[DFT (r2SCAN)] Ni3Si [Pm-3m], F migration by the interstitial mechanism, at the highest saddle for diffusion in three dimensions, F next to 4 Ni and 2 Si: lower local-mode energy ħω_⊥ of fluorine transverse to the path (frozen host) = 32 meV, higher vibrational energy ħω of F perpendicular to the migration path (host atoms fixed) = 67 meV
[DFT (r2SCAN)] TaN [P-6m2], fluorine interstitial (F_i), energetically preferred site, F with 3 Ta and 6 N neighbors: smallest ħω of the three localized F modes in a rigid host lattice = 41 meV, second-lowest of the three local vibrational mode energies of F (host atoms fixed) = 97 meV, highest of the three localised-mode energies of fluorine (frozen host) = 97 meV
[DFT (r2SCAN)] TaC [Fm-3m], F_i diffusion, in its equilibrium configuration F kicks out a host C and occupies its site, at the rate-limiting transition state for 3D diffusion, F coordinated by 1 C and 3 Ta, host C displaced off-lattice: smallest ħω of the three localized F modes in a rigid host lattice = 45 meV, second-lowest of the three local vibrational mode energies of F (host atoms fixed) = 57 meV, highest of the three localised-mode energies of fluorine (frozen host) = 57 meV
[DFT (r2SCAN)] AlIr [Pm-3m], F_i diffusion, F surrounded by 3 Al and 2 Ir at the rate-determining saddle point for three-dimensional diffusion (remark: the real crystal is probably full of vacancies, unlike this ideal one): lower local-mode energy ħω_⊥ of fluorine transverse to the path (frozen host) = 57 meV, higher vibrational energy ħω of F perpendicular to the migration path (host atoms fixed) = 68 meV
[DFT (r2SCAN)] Ru [P6_3/mmc], F_i diffusion, F at the maximum of the energy profile for [001] diffusion, neighboring 3 Ru: lower local-mode energy ħω_⊥ of fluorine transverse to the path (frozen host) = 85 meV, higher vibrational energy ħω of F perpendicular to the migration path (host atoms fixed) = 85 meV
[RPBE] Ni [Fm-3m], fluorine interstitial (F_i), FM state, most stable position, F 4-fold coordinated to Ni: smallest ħω of the three localized F modes in a rigid host lattice = 53 meV, second-lowest of the three local vibrational mode energies of F (host atoms fixed) = 53 meV, highest of the three localised-mode energies of fluorine (frozen host) = 53 meV